InAl5P5Sb (space group Cm) by GW (G0W0@HSE06) → theoretical minimum direct energy gap 1.749 eV